* SrPd₃CuB in P6/mmm: r2SCAN meta-GGA reflectance (450 nm) 55 %, reflectance (550 nm) 59 %, reflectance (633 nm) 59 %, reflectance (650 nm) 59 %
* BaPt4Bi12 in Im-3: r²SCAN+rVV10 reflectance (450 nm) 57 %, reflectance (550 nm) 62 %, reflectance (633 nm) 62 %, reflectance (650 nm) 62 %
* Mn₆AlGe in P4/mmm: r2SCAN meta-GGA reflectance (450 nm) 46 %, reflectance (550 nm) 52 %, reflectance (633 nm) 54 %, reflectance (650 nm) 54 %
* Pd₈CuTe₂ in Immm: r2SCAN meta-GGA reflectance (450 nm) 54 %, reflectance (550 nm) 60 %, reflectance (633 nm) 62 %, reflectance (650 nm) 63 %
* Mg2Co3Ni in R-3m: r2SCAN meta-GGA reflectance (450 nm) 60 %, reflectance (550 nm) 61 %, reflectance (633 nm) 66 %, reflectance (650 nm) 67 %
* Ca₆Ga₂N in Fm3̄m: r2SCAN meta-GGA reflectance (450 nm) 37 %, reflectance (550 nm) 46 %, reflectance (633 nm) 45 %, reflectance (650 nm) 45 %
* Hf2TiAlC in P4/mmm: r2SCAN meta-GGA reflectance (450 nm) 52 %, reflectance (550 nm) 47 %, reflectance (633 nm) 44 %, reflectance (650 nm) 44 %
* TaFe₄Al in F4̄3m: r2SCAN meta-GGA reflectance (450 nm) 53 %, reflectance (550 nm) 57 %, reflectance (633 nm) 56 %, reflectance (650 nm) 58 %
* Ca3MgAg8 in R3m: r2SCAN meta-GGA reflectance (450 nm) 58 %, reflectance (550 nm) 78 %, reflectance (633 nm) 83 %, reflectance (650 nm) 84 %
* tetragonal MnFeAs in P4/nmm: r2SCAN meta-GGA reflectance (450 nm) 46 %, reflectance (550 nm) 51 %, reflectance (633 nm) 53 %, reflectance (650 nm) 53 %
* La₂Ag₄Zn₅ in Fmmm: r2SCAN meta-GGA reflectance (450 nm) 53 %, reflectance (550 nm) 59 %, reflectance (633 nm) 59 %, reflectance (650 nm) 60 %
* NbCuSn in Pnma: r2SCAN meta-GGA reflectance (450 nm) 47 %, reflectance (550 nm) 51 %, reflectance (633 nm) 51 %, reflectance (650 nm) 52 %